With DFT-PBE, we obtain for YInGeSiO7 in P1 an energy of formation of -2.43 eV/atom.
Calculations on a nanosheet of In4TeSeS2 in Pm (1-layer) with r2SCAN+D4 (remark: doubtful: it includes the strain energy of another functional's geometry) yield an energy of formation of -0.58 eV/atom.
Calculations on MnTaO4 in C2/m with DFT-PBEsol yield an energy of formation of -2.44 eV/atom.
With DFT (r2SCAN), we obtain for ordered Zr0.5Ti0.5N in P4/mmm (remark: doubtful: it includes the strain energy of another functional's geometry) an energy of formation of -1.90 eV/atom.
With DFT-PBE, we obtain for BaCuCoAs2 in I-4m2 an energy of formation of -0.50 eV/atom.
Calculations on AlB3N2AsP in Cm with DFT (r2SCAN) yield an energy of formation of -0.24 eV/atom.
Calculations on Hf2ZrC3 in C2/m with vdW-DF-C09 (remark: doubtful: it includes the strain energy of another functional's geometry) yield an energy of formation of -1.08 eV/atom.
With PET-OMAD-S+D3(BJ) (machine-learned potential), we obtain for hexagonal CdS an energy of formation of -0.66 eV/atom. In the lab, it shows a formation enthalpy of -161.9 kJ/mol (hexagonal).
With PET-MAD-S 1.6 (machine-learned potential), we obtain for CdPb3Sn2S6 in Pm an energy of formation of -0.60 eV/atom.
With PET-OMat-S (machine-learned potential), we obtain for OsRhAl2 in Fm-3m an energy of formation of -0.76 eV/atom.
Calculations on TaTe4 in P4/mcc with DFT-PBE yield an energy of formation of -0.26 eV/atom.
With PW91, we obtain for Zn4SnGeSi2N8 in P1 an energy of formation of -0.42 eV/atom.
With revPBE, we obtain for ScInGa2Al4O12 in P1 (remark: doubtful: it includes the strain energy of another functional's geometry) an energy of formation of -2.36 eV/atom.
With DFT-PBE, we obtain for ZrWTe8 in P422 (remark: doubtful: it includes the strain energy of another functional's geometry) an energy of formation of -0.21 eV/atom.
Calculations on InNbSe2Te2 in P2/m with DFT (LDA) (remark: doubtful: it includes the strain energy of another functional's geometry) yield an energy of formation of -0.38 eV/atom.
Calculations on a nanosheet of PdNb2S6 in C2/m (1-layer) with r2SCAN+rVV10 yield an energy of formation of -0.93 eV/atom.
Calculations on Bi2Cl5F in I4/mmm with DFT (r2SCAN) yield an energy of formation of -1.27 eV/atom.
With DFT (r2SCAN), we obtain for NiS2O8 in R3 (remark: doubtful: it includes the strain energy of another functional's geometry) an energy of formation of -1.07 eV/atom.
With r2SCAN+rVV10, we obtain for a sheet of W4S3O5 in Cm (1 layer) an energy of formation of -1.58 eV/atom.
With DFT-PBEsol, we obtain for ordered Hf0.5Zr0.5C in P4/mmm an energy of formation of -0.98 eV/atom.
Calculations on Ga5P2Sb3 in Imm2 with DFT (r2SCAN) yield an energy of formation of -0.29 eV/atom.
With DFT (r2SCAN), we obtain for TaWMoP3 in Cm (remark: doubtful: it includes the strain energy of another functional's geometry) an energy of formation of -0.69 eV/atom.
Calculations on a nanosheet of VSnS4 in C2/m (1-layer) with PBE+D3(BJ) yield an energy of formation of -0.54 eV/atom.
Calculations on PbHg2Sn2S5 in I4/mmm with DFT-PBEsol yield an energy of formation of -0.35 eV/atom.
Calculations on PdPBr in P212121 with DFT-PBEsol (remark: doubtful: it includes the strain energy of another functional's geometry) yield an energy of formation of -0.21 eV/atom.
With SevenNet-0 (machine-learned potential), we obtain for Mg2CdZn3O6 in C2 an energy of formation of -1.78 eV/atom.
With PET-OMAD-S (machine-learned potential), we obtain for ordered Si0.5Sn0.5 in P63mc an energy of formation of 0.14 eV/atom.
With DFT-PBEsol, we obtain for a nanosheet of Hf2Zr2P4I3Cl an energy of formation of -0.92 eV/atom.
Calculations on Mo3ReS8 in Cm with r2SCAN+rVV10 (remark: doubtful: it includes the strain energy of another functional's geometry) yield an energy of formation of -0.88 eV/atom.
Calculations on a sheet of W2Te3S with r2SCAN+rVV10 (remark: doubtful: it includes the strain energy of another functional's geometry) yield an energy of formation of -0.20 eV/atom.
Calculations on monoclinic InSe in C2/m with r2SCAN+D3(BJ) yield an energy of formation of -0.65 eV/atom. Experimentally, InSe (phase not stated) has a formation enthalpy of -118 kJ/mol (powder, 298.15 K, uncertainty 13 kJ/mol, auxiliary data not documented, oxygen combustion calorimetry).
With PET-OMat-S (machine-learned potential), we obtain for TaNb2 in Fmmm an energy of formation of 0.00 eV/atom.